First-principles data

r2SCAN meta-GGA gives the (11-20) surface of Ti3Pt2NiSi3 (space group P3m1, No. 156) (slab thickness = 4.1 Å) an EA of 4.06 eV. HISS gives a nanosheet of cadmium iodide (space group R-3m, No. 166) (2 ML) an EA of 3.60 eV. When SiO2 (amorphous) is measured, the electron affinity is 0.9 eV (298 K). HSE06@PBE predicts that the (10-10) surface of SiO2 (space group R32) (4.6 Å film) has an EA of 2.77 eV. r2SCAN meta-GGA gives the (11-20) surface of SrRuNiO6 (space group P312) (5.0 Å film) an EA of 5.73 eV. r2SCAN meta-GGA gives the (100) surface of HgS (space group Pmmn) (6.3 Å film) an EA of 4.92 eV. DFT-LDA predicts that the (100) surface of K5AuI4 (space group I4/mmm) (9.8 Å film) has an EA of 2.24 eV. TASK gives the (010) surface of Cd4HgS5 (space group Imm2, No. 44) (slab thickness = 10.3 Å) an EA of 3.80 eV. HSE03 gives a sheet of BiSb3Se4Te2 (space group Cm) (3 layers) (remark: doubtful) an EA of 4.64 eV. DFT (PBEsol) predicts that the (100) surface of TlHF2 (space group I4/mcm, No. 140) (slab thickness = 5.9 Å) has an EA of 3.37 eV. r²SCAN+D3(BJ) predicts that a nanosheet of Zr4S5SeTe2 (space group Pm, No. 6) (1L) has an EA of 5.08 eV. r²SCAN+D3(BJ) predicts that a nanosheet of niobium oxide dibromide (space group P-1, No. 2) (1L) has an EA of 4.85 eV. r²SCAN+rVV10 predicts that the (0001) surface of MgMn2F6 (space group R-3) (5.1 Å film) has an EA of 2.74 eV.